r²SCAN run on amorphous InGaZnO4 of low density (5.53 g/cm³), In atom (bonded to 6 O at 2.05 to 2.46 Å), defect-free, quenched sample 6 (remark: such values missed their lab check, which had only other elements; a learned potential made the glass) finished: C_Q (e²qQ/h) of ¹¹⁵In = 171 MHz, electric field gradient asymmetry parameter = 0.76